First-principles data

Zn on Si's site near the interface of pseudomorphic Si0.75Ge0.25 on Si(001) (d = 2.0 Å from interface 1 into Si0.75Ge0.25, NN: 4 Si) was studied in TASK (remark: one site in one model; shallow levels aren't counted), where its stable charge with the Fermi level at the VBM of Si0.75Ge0.25 equals -1 e and its stable charge with the Fermi level at the CBM of Si0.75Ge0.25 equals -2 e.
the F-decorated V_O near the interface of SiO2 on Si0.75Ge0.25(001) strained to match Si (in the amorphous SiO2, 0.4 Å away from interface 1) was studied in hybrid DFT (HSE06) (remark: one site in one model; shallow levels aren't counted; its depth differs with its charge), where its stable charge with the Fermi level at the VBM of Si0.75Ge0.25 equals 1 e and its stable charge with the Fermi level at the CBM of Si0.75Ge0.25 equals 0.00 e.